First-principles data

At the r²SCAN level, the Σ29 (730)[001] symmetric tilt grain boundary in diamond-cubic Si shows a closest Si-Si contact distance of 2.30 angstrom.